Calculated properties

compound, symmetry, theory, remark, result
Fe4Mn2BaO11, #9, r²SCAN+U, -, O 2p orbital occupancy per atom 5.1; DOS-weighted average of E − E_VBM over occupied O 2p states -3.18 eV
iron(IV) fluoride (FeF4), #19, r²SCAN+U, -, G 20.7 GPa; E 50.5 GPa; Poisson ratio 0.22; density 3.56 g/cc; bulk modulus 28.8 GPa; universal elastic anisotropy (AU) 1.7
A-site-ordered perovskite Ru4Cu3PrO12, -, DFT (r2SCAN), 4f levels left out, μ_net without 4f moments 4 μB per formula unit; magnetization excluding 4f moments 0.22 T; degree of spin polarisation at the Fermi energy in per cent (4f moments omitted) -100
TbB3O6, Pbcn, r²SCAN shifted to the HSE06 gap, 4f levels left out, direct absorption onset at α = 1 μm⁻¹ 7.54 eV; computed absorption onset relative to the band gap 0.32 eV; direct absorption onset at α = 10 μm⁻¹ 8.10 eV; 589 nm absorption coefficient due to k-conserving transitions 0.00 per μm; theoretical maximum power conversion efficiency of a 0.5 μm thick solar cell from direct absorption 0.0 %